Simulation summary

formula & space group & case & functional & remark & result \\
\hline
HZO & Pc, monoclinic & (V$_{\mathrm{O}}$–Y$_{\mathrm{Zr}}$) defect complex, an ordered alloy & HSE06 & - & binding energy for Y$_{\mathrm{Zr}}^{0}$ + V$_{\mathrm{O}}^{2+}$ ⇌ (Y$_{\mathrm{Zr}}$–V$_{\mathrm{O}}$)$^{2+}$ (positive if bound) 0.48 eV; binding energy for Y$_{\mathrm{Zr}}^{-}$ + V$_{\mathrm{O}}^{2+}$ ⇌ (Y$_{\mathrm{Zr}}$–V$_{\mathrm{O}}$)$^{+}$ (positive if bound) 0.64 eV; binding energy for Y$_{\mathrm{Zr}}^{-}$ + V$_{\mathrm{O}}^{+}$ ⇌ (Y$_{\mathrm{Zr}}$–V$_{\mathrm{O}}$)$^{0}$ (positive if bound) 0.50 eV; binding energy for Y$_{\mathrm{Zr}}^{-}$ + V$_{\mathrm{O}}^{0}$ ⇌ (Y$_{\mathrm{Zr}}$–V$_{\mathrm{O}}$)$^{-}$ (positive if bound) -0.04 eV; binding energy for Y$_{\mathrm{Zr}}^{-}$ + V$_{\mathrm{O}}^{2-}$ ⇌ (Y$_{\mathrm{Zr}}$–V$_{\mathrm{O}}$)$^{3-}$ (positive if bound) -0.23 eV \\
diamond cubic Si & Fd-3m & As on Si's site next to P on Si's site & HSE06 & - & binding energy for Fermi level at the valence band maximum (positive if bound) -0.80 eV; binding energy for Fermi level in the middle of the gap (positive if bound) -0.71 eV; binding energy for Fermi level at the conduction band minimum (positive if bound) 0.28 eV; binding energy for neutral pair from neutral constituents (positive if bound) 0.28 eV \\
Cu2O & Pn-3m & Mg on Cu's site next to Na on Cu's site & HSE06 & - & binding energy for Fermi level at the valence band maximum (positive if bound) 0.61 eV; binding energy for Fermi level in the middle of the gap (positive if bound) 0.61 eV \\
m-hafnium oxide & - & (O$_{\mathrm{i}}$–Si$_{\mathrm{Hf}}$) defect complex & PBE0 & some electrons of Si_Hf–O_i(-4) may be the host's own; Si_Hf–O_i(-4) may not be converged; some electrons of Si_Hf(-2) may be the host's own & binding energy for Si$_{\mathrm{Hf}}^{2-}$ + O$_{\mathrm{i}}^{2-}$ ⇌ (Si$_{\mathrm{Hf}}$–O$_{\mathrm{i}}$)$^{4-}$ (positive if bound) -0.03 eV \\